FeRu2Si [Fm-3m], (110) face, 6.3 Å thin film; GGA-PBE; ⟨dNN⟩ 2.509 Å; slab thickness between the outermost nuclei 4.344 Å; shortest nearest-neighbor distance 2.466 Å
anatase TiO2 [I41/amd], (110) surface, 4.0 Å film; GGA-PBE; ⟨dNN⟩ 1.836 Å; slab thickness between the outermost nuclei 2.822 Å; shortest nearest-neighbor distance 1.795 Å